CH$_2$ on Ru(0001) with 6.9 preadsorbed CH$_3$ per nm², 1.02 nm² cell; rev-vdW-DF2 (remark: this method missed its lab check on clean surfaces); formation energy ΔE$_f$ with respect to gaseous CH$_4$ and H$_2$ 1.07 eV; shift in adsorption energy vs. the clean surface (positive if weaker) 0.67 eV
Mo(acac)2 on Mo(321), acac: acetylacetonate; rev-vdW-DF2 (remark: this method missed its lab check); ΔE$_{form}$ (ref. Mo(s), CH$_4$(g), H$_2$O(g), H$_2$(g)) 5.10 eV